With RPBE//r2SCAN+rVV10, we obtain for the etch step COF2(g) → COF (on 1 O and 1 Ti) + F (on 1 Ti) (COF2 breaking its C-F bond) on bare anatase TiO2(001) (1.28 nm² surface cell) (remark: not checked against measurements; the adsorbed state is a chemically bound adduct; the path starts from an adduct; the surface is metastable, as it has a lower form) an adsorption energy before reaction (negative if bound) of -1.54 eV. With DFT-PBEsol, we obtain for the band of the skeletal bend at C bonded to two C, Co and N (mixed with the Co-C stretch of C bonded to two C, Co and N; the highest in wavenumber of 3 such; one mode per cell) at the reacting site after the step aniline → NHPh* + H* (aniline dissociates at a bond to H) on bare Co(0001) (0.8 nm² cell) (remark: such values missed their lab check in r2SCAN+rVV10; the product may have lower forms) a harmonic wavenumber of 655 cm-1. With r2SCAN with semicore states, we obtain for an O atom (bonded to 1 Ga and 3 Zn at 1.87 to 2.12 Å) in non-crystalline Ga-Zn oxide of metal composition Ga:Zn = 1:2 (defect-free, melt-quenched sample 4) (remark: such values missed their lab check; a learned potential made the glass; the sign means little, as η is near 1) a quadrupole coupling C_Q of ¹⁷O of 5.29 MHz. Calculations on N at a vacancy of Ni near Ni on Al's site in NiAl (Pm-3m, #221) with DFT (r2SCAN) yield a distance from the N defect atom to the nearest Ni site of the perfect lattice of 1.25 Å. With DFT (r2SCAN), we obtain for an O atom (bonded to 3 In and 1 Ga; 3.03 Å from the defect) at an O vacancy holding one H (charge +1; as H on metal; the missing O was bonded to 4 In; nearest metals In at 2.2 Å, In at 2.2 Å, In at 2.4 Å, In at 2.6 Å and In at 3.6 Å) in non-crystalline In-Ga oxide of metal composition In:Ga = 2:1 (remark: such values missed their lab check; a learned potential made the glass) a quadrupole coupling C_Q of ¹⁷O of 2.96 MHz and a field-gradient asymmetry η of 0.69. Calculations on gaseous MoCl5(NMe3) (name: pentachloro(trimethylamine)molybdenum) with binary-encounter-Bethe (BEB) theory on G0W0 levels//ωB97X-D3(BJ) (remark: not checked against measurements) yield an electron-impact ionization rate coefficient (Maxwellian electrons, kT = 2 eV) of 7.9e-16 m³/s, an electron-impact ionization rate coefficient (Maxwellian electrons, kT = 3 eV) of 6.9e-15 m³/s, an electron-impact ionization rate coefficient (Maxwellian electrons, kT = 5 eV) of 4.7e-14 m³/s and an electron-impact ionization rate coefficient (Maxwellian electrons, kT = 10 eV) of 2.5e-13 m³/s. With LAK with a full core hole on r2SCAN geometries, we obtain for an O atom (neighbours Ga at 1.85 Å (which has 4 O), Ga at 1.89 Å (4 O), Ga at 1.98 Å (5 O), In at 2.49 Å (6 O); 2.43 Å from the defect) at an O vacancy (charge +2; the missing O was bonded to 1 In, 2 Ga and 1 Zn; nearest metals In at 2.0 Å, Ga at 2.3 Å, Zn at 2.4 Å, Ga at 2.4 Å and In at 2.7 Å) in amorphous In-Ga-Zn-O (In:Ga:Zn = 1:3:2) (broadened by 1 eV, energy scale aligned to the experimental peak of ZnO) (remark: such values missed their lab check; a learned potential made the glass; includes a lasting rearrangement of the glass) an onset of the O K-edge absorption (where the cross-section reaches 0.25 Mb) of 533.06 eV, a centroid of the O K-edge absorption (over 528 to 548 eV) of 539.06 eV, a peak energy of the O K-edge absorption (1st of 3 peaks) of 534.8 eV, a peak energy of the O K-edge absorption (2nd of 3 peaks) of 537.8 eV and a peak energy of the O K-edge absorption (3rd of 3 peaks) of 542.6 eV. With ωB97M-V/C-PCM//B3LYP-D4, we obtain for Si-O bond cleavage in Si(OH)3-OH by H3PO4 in aqueous solution (microsolvated by 4 extra waters, 1 mol/L etchant, associative route, not the most favorable path found) (remark: this method missed its lab check) a Gibbs energy barrier at 25 °C (largest rise from the reactants or any minimum reached first) of 74.0 kJ/mol. With r2SCAN molecular dynamics, we obtain for the recoil ejection of O from the surface of bare (010) surface of β-Ga2O3 in a reconstructed form (θ = 25° from the outward normal, φ random over open azimuths, highest atom O with 2 O-Ga surface bonds, E_R = 9.37 eV, 1.37 nm² cell, T = 0 K, one trajectory) a greatest force pulling the O back of 3.89 eV/Å, a rise of the O at the greatest force of 0.89 Å, an angle of its flight from the normal (as the O comes clear) of 60 degrees, a kinetic energy of its lateral motion (as the O comes clear) of 1.57 eV, a kinetic energy of the slab (as the O comes clear) of 0.58 eV and a largest displacement in the slab (as the O comes clear) of 0.55 Å. Calculations on the recoil ejection of H from the surface of HBr/Si(100) at a coverage of 6.8 HBr per nm² (starting from the clean p(2×2) buckled-dimer surface) (H recoil perpendicular to and away from the surface, site 1.61 Å below the outermost atom, 1 H–Si surface bond, cell area 1.18 nm², 0 K) with r2SCAN molecular dynamics (remark: this method missed its lab check on differences between elements' cohesive energies) yield a threshold recoil energy of 3.95 eV and a ratio of the threshold recoil energy to the frozen-atom removal energy of 1.09. Calculations on P(i) diffusion in TaSi2 (P6222, #180) (path involves Si kick-out, forming P_Si) with PBEsol on rescaled r2SCAN geometries (remark: not checked against measurements) yield a migration barrier for diffusion along [001] (without zero-point energy) of 0.66 eV and a migration barrier for diffusion along [001] (with zero-point energy from r2SCAN) of 0.63 eV. Calculations on the reaction Cu(cyclo[CCHCHCHCH])(P(CH3)3)* → Cu(P(CH3)3)* + cyclo[CCHCHCHCH]* on Al/Cu-terminated θ-CuAl2(101) with RPBE//rev-vdW-DF2 yield an activation barrier from the adsorbed reactant of 0.23 eV. Calculations on a cluster of 4 rhenium atoms on a bare (10-10)-oriented wurtzite ZnO substrate (without surface reaction) with r2SCAN+rVV10 (remark: this method missed its lab check; rests on an intact structure that is metastable against reacting with the surface) yield an energy of the heaped or upright form less the flat-lying form of 0.73 eV. Calculations on the recoil ejection of W from the surface of clean W(100) (impulse to the outermost W atom at 25° from the outward normal along a random open azimuth, 9 W–W bonds to the surface, 0.80 nm² surface cell at 0 K) with r2SCAN molecular dynamics (remark: this method missed its lab check on differences between elements' cohesive energies; r2SCAN probably overstates the slab's magnetism; the free atom's calculated spin isn't the real one's; a weaker kick sends it skimming sideways, and might free it in the end; from the kinematics of one elastic head-on hit from behind, so not a sputtering threshold) yield a minimum He ion energy to give the threshold recoil of 158 eV, a minimum Ne ion energy to give the threshold recoil of 37.1 eV, a minimum Ar ion energy to give the threshold recoil of 22.5 eV, a minimum Kr ion energy to give the threshold recoil of 15.4 eV, a minimum Xe ion energy to give the threshold recoil of 13.6 eV and a minimum electron energy to give the threshold recoil of 669 keV. Calculations on the aqueous reaction SiF3-NHSiF3 + HF2⁻ (Si–N scission, SiN_x cluster model) (extra explicit waters: 3, etchant: 1 M, mechanism: associative) with LC-ωPBE-D3(BJ)/SMD//B3LYP-D4 (remark: this method missed its lab check) yield a Gibbs energy of the fourth transition state relative to the separated reactants (2 H transfers, 25 °C) of -13.0 kJ/mol, a Gibbs energy of the fifth transition state relative to the separated reactants (H transfer, 25 °C) of -41.6 kJ/mol, a Gibbs energy of the fifth intermediate relative to the separated reactants (adduct, 25 °C) of -46.1 kJ/mol, a Gibbs energy of the sixth transition state relative to the separated reactants (Si-N breaks, 25 °C) of -35.8 kJ/mol and a Gibbs energy of the product complex relative to the separated reactants (25 °C) of -83.1 kJ/mol. Calculations on phosphorus-doped In2O3 (Ia-3) containing 9.5×10²⁰ cm⁻³ of substitutional P_In (3.12% of that sublattice) (neutral dopants in a periodic cell, adjacent to 6 O, pure-host r2SCAN lattice, point group 2 at the site) with DFT (r2SCAN) (remark: the same calculation in HSE06 missed its lab check) yield a change from spin-orbit coupling in the optical effective mass (undoped host with as many electrons in rigid bands) of 0.0 %.